Calculated properties

formula, symmetry, functional, remark, formation enthalpy [eV per atom]
TiSn2S2SeTe3, "P1, No. 1", MS-B86bl, doubtful: it includes the strain energy of another functional's geometry, -0.41
NbMo2Al12, "Cm, No. 8", mBEEF, doubtful: it includes the strain energy of another functional's geometry, -0.24
Na2GaBO4, I-4, BLYP, -, -2.08
CsAuS2, "P4/mbm, No. 127", DFT-r2SCAN, -, -0.72